DFT results

[r²SCAN+rVV10 on rescaled rev-vdW-DF2 geometries] In substituted for one Mo atom 2.3 Å beneath the Mo/Si-terminated tetragonal MoSi2(110) surface (remark: the same calculation in rev-vdW-DF2 missed its lab check on pure metals): substitutional incorporation energy (In source: gaseous InH3 minus 3/2 H2, Mo sink: crystalline Mo) = 2.70 eV, energy change on moving the impurity to this site from an equivalent site 4.6 Å below the surface = -0.66 eV
[RPBE on rescaled rev-vdW-DF2 geometries] Pd in place of one Ni atom 3.3 Å below the Ni/Si-terminated NiSi(010) surface, axes b < a < c (remark: the same calculation in rev-vdW-DF2 missed its lab check on pure metals): Pd-on-Ni substitutional formation energy E_form with chemical potentials from the elemental solids (Ni ferromagnetic) = 0.20 eV, energy change on moving the impurity to this site from an equivalent site 5.0 Å below the surface = -0.01 eV
[r²SCAN+rVV10 on rescaled rev-vdW-DF2 geometries] substitutional Sc at the Ta site 4.2 Å below the Si-terminated TaSi2(10-12) surface (remark: the same calculation in rev-vdW-DF2 missed its lab check on pure metals): substitution energy E_sub (Sc on the Ta site, elemental solid reference states) = 0.57 eV
[r²SCAN+rVV10 on rescaled rev-vdW-DF2 geometries] gallium incorporated at one Si lattice site 0.4 Å beneath the ZrSi2(021) surface (Si-terminated), axes c < a < b (remark: the same calculation in rev-vdW-DF2 missed its lab check on pure metals): substitutional incorporation energy (Ga source: gaseous GaH3 minus 3/2 H2, Si sink: crystalline Si) = -1.41 eV, energy change on moving the impurity to this site from an equivalent site 5.3 Å below the surface = -0.07 eV
[r²SCAN+rVV10 on rescaled rev-vdW-DF2 geometries] Nb in place of one Ru atom 2.3 Å below the Ru(10-11) surface (remark: the same calculation in rev-vdW-DF2 missed its lab check on pure metals): substitution energy E_sub (Nb on the Ru site, elemental solid reference states) = -0.95 eV, energy change on moving the impurity to this site from an equivalent site 4.4 Å below the surface = -0.30 eV
[rev-vdW-DF2] substitutional Pd at the Si site 2.1 Å below the Sc-terminated ScSi(010) surface, axes c < a < b (remark: this method missed its lab check on pure metals): substitution energy E_sub (Pd on the Si site, elemental solid reference states) = 0.35 eV
[RPBE on rescaled rev-vdW-DF2 geometries] substitutional Pd at a site 1.2 Å below the Rh(110) surface (remark: the same calculation in rev-vdW-DF2 missed its lab check on pure metals): substitution energy E_sub (Pd on the Rh site, elemental solid reference states) = 0.20 eV, energy change on moving the impurity to this site from an equivalent site 5.2 Å below the surface = -0.09 eV
[r²SCAN+rVV10 on rescaled rev-vdW-DF2 geometries] substitutional Ni at a site 0.7 Å below the Mo(111) surface (remark: the same calculation in rev-vdW-DF2 missed its lab check on pure metals): substitutional defect formation energy E_f (μ_Ni from ferromagnetic bulk Ni, μ_Mo from bulk Mo) = 0.03 eV, energy change on moving the impurity to this site from an equivalent site 5.2 Å below the surface = -1.16 eV
[PBEsol on r²SCAN geometries] Be on Ru's site in amorphous Ru50Ta50, mean over sites (remark: not checked against measurements; a learned potential made the glass; only 2 sites gave a value): substitution energy with bulk Be and bulk Ru as reference states = -0.14 eV
[BEEF-vdW on rescaled rev-vdW-DF2 geometries] substitutional H on the Si site 2.8 Å below the Si/Ti-terminated C54-TiSi2(131) surface, axes a < b < c, H sits at the side of the vacancy, whose formation is included (remark: the same calculation in rev-vdW-DF2 missed its lab check on pure metals; metastable, as a structure with a displaced host atom lies lower): E_sub(H_Si), references ½ H2 gas and solid Si = 2.23 eV, energy change on moving the impurity to this site from an equivalent site 4.6 Å below the surface = -0.13 eV
[BEEF-vdW on rescaled rev-vdW-DF2 geometries] Ti5Si3(0001) slab with one Ag atom substituted at the Ti site 5.1 Å below its Si/Ti-terminated surface (remark: the same calculation in rev-vdW-DF2 missed its lab check on pure metals; not fully relaxed): substitution energy E_sub (Ag on the Ti site, elemental solid reference states) = 1.95 eV
[BEEF-vdW on rescaled rev-vdW-DF2 geometries] scandium incorporated at one Al lattice site 5.4 Å beneath the Al3Ti(110) surface (Al-terminated) (remark: the same calculation in rev-vdW-DF2 missed its lab check on pure metals): substitution energy E_sub (Sc on the Al site, elemental solid reference states) = 1.04 eV
[RPBE on rescaled rev-vdW-DF2 geometries] Ag in place of one Si atom 3.4 Å below the Si/Ti-terminated TiSi(210) surface, axes b < c < a (remark: the same calculation in rev-vdW-DF2 missed its lab check on pure metals): substitution energy E_sub (Ag on the Si site, elemental solid reference states) = 2.57 eV, energy change on moving the impurity to this site from an equivalent site 5.0 Å below the surface = 0.11 eV
[r²SCAN+rVV10 on rescaled rev-vdW-DF2 geometries] Mg in place of one Ta atom 0.6 Å below the N-terminated ε-TaN(10-11) surface (remark: the same calculation in rev-vdW-DF2 missed its lab check on pure metals): substitution energy E_sub (Mg on the Ta site, elemental solid reference states) = -0.14 eV, energy change on moving the impurity to this site from an equivalent site 3.7 Å below the surface = -1.45 eV
[RPBE on rescaled rev-vdW-DF2 geometries] P substituted for one Ti atom 0.2 Å below the TiN(100) surface, P relaxes off the site (remark: the same calculation in rev-vdW-DF2 missed its lab check on pure metals): substitutional incorporation energy (P source: gaseous PH3 minus 3/2 H2, Ti sink: crystalline Ti) = 3.69 eV, energy change on moving the impurity to this site from an equivalent site 4.2 Å below the surface = -2.15 eV
[RPBE on rescaled rev-vdW-DF2 geometries] Si-terminated (112) slab of tetragonal WSi2 with Pd substituted at one Si site 0.5 Å below the surface (remark: the same calculation in rev-vdW-DF2 missed its lab check on pure metals): substitution energy E_sub (Pd on the Si site, elemental solid reference states) = -0.45 eV, energy change on moving the impurity to this site from an equivalent site 4.4 Å below the surface = -2.42 eV